Computed values

1. ordered MgGeP₀.₅Sb₁.₅ [C2, No. 5]: r2SCAN+D3(BJ) ΔHf -0.17 eV atom⁻¹